## ZnCdMg<sub>2</sub>O<sub>4</sub> in Pm, #6, under biaxial strain of +2% in the (001) plane
DFT-PBEsol results
remark: doubtful
orientationally averaged electronic relative permittivity ε<sub>r</sub>,∞: 4.239
directionally averaged long-wavelength refractive index: 2.059

## ZnCdK<sub>2</sub>As<sub>2</sub> in P-6m2, #187
PET-OMat-S (machine-learned potential) results
cell volume per atom: 29.6 A^3/atom

## GaInSb2 in P3m1, +2% biaxial strain in the (0001) plane, other dimensions held
DFT (LDA) results
mean nearest-neighbour (NN) spacing: 2.704 Å
shortest Sb nearest-neighbour distance: 2.656 Å
distance from antimony to the furthest atom in its first coordination sphere: 2.821 Å

## VTaLi<sub>2</sub>O<sub>6</sub> in R-3, #148
DFT-PBE results
density: 5.618 g/cm^3
mean nearest-neighbour (NN) spacing: 1.919 Å
lattice parameter along the a axis: 5.076 Å
lattice parameter c: 13.58 Å
average V-site bond length (6 nearest neighbors): 1.886 Å

## Al<sub>5</sub>Y<sub>2</sub>BN<sub>8</sub> in P3m1, #156, under 6 GPa
vdW-DF-C09 results
reciprocal of the direction-averaged inverse hole effective mass: 0.821 m₀

## Zn<sub>3</sub>MgSSe<sub>3</sub> in Pm, #6, under biaxial strain of -2% in the (001) plane
DFT-r2SCAN results
cell volume per atom: 22.3 A^3/atom

## SnMn<sub>3</sub> in P6<sub>3</sub>/mmc, #194
DFT-PBEsol results
remark: doubtful
average DOS within approximately ±0.2 eV of the Fermi level: 0.959 states/eV per atom
spin polarisation in the vicinity of the Fermi level: 17.29 %

## CrPdO<sub>2</sub> in C2/m, #12, [010] axis strained uniaxially by +1.5%
DFT (LDA) results
lattice parameter along the a axis: 4.715 Å
unit-cell edge length b: 2.932 Å
lattice parameter c: 6.203 Å
density: 7.588 g/cm^3
mean nearest-neighbour (NN) spacing: 1.941 Å
shortest Cr nearest-neighbour distance: 1.928 Å